First-principles data

Within GGA-PBEsol, a two-dimensional crystal of ReS2Se2V (at the lattice parameters of MoReS2Se2) (remark: doubtful) is found to have an E_vac − E_VBM of 5.74 eV.
Within HSE06@PBE, a two-dimensional crystal of MoSe2 is found to have an E_vac − E_VBM of 5.39 eV.
Within PW91, a two-dimensional crystal of Mo3SSe5 (biaxial strain ε_∥ = +1.5%) (remark: doubtful) is found to have an E_vac − E_VBM of 5.64 eV.
A sheet of Sb2O3 was studied in HSE, where its E_vac − E_VBM equals 6.40 eV.
A sheet of WMoSe4 (+3% biaxial strain in its plane) was studied in RPBE, where its E_vac − E_VBM equals 5.20 eV.
A sheet of SnSeTe (+1.2% biaxial strain in its plane) was studied in r²SCAN (remark: doubtful), where its E_vac − E_VBM equals 5.47 eV.
A two-dimensional crystal of ordered BiAsSe0.5TeS1.5 (at the lattice parameters of Bi2Sb2SeTe2S3) was studied in GGA-PBE (remark: doubtful), where its E_vac − E_VBM equals 5.70 eV.
Within HSE, a sheet of MoWS4 (+6% biaxial strain in its plane) is found to have an E_vac − E_VBM of 5.94 eV.
A two-dimensional crystal of BiSbTe3 was studied in GGA-PBEsol, where its E_vac − E_VBM equals 5.12 eV.
Within LAK, a two-dimensional crystal of ordered Sc2Te1.5Se1.5 is found to have an E_vac − E_VBM of 5.83 eV.
A two-dimensional crystal of O2Pt was studied in HSE06@PBE, where its E_vac − E_VBM equals 8.04 eV.
A sheet of Cd2SSe (on the lattice of Sn2SSe) was studied in HSE, where its E_vac − E_VBM equals 5.84 eV.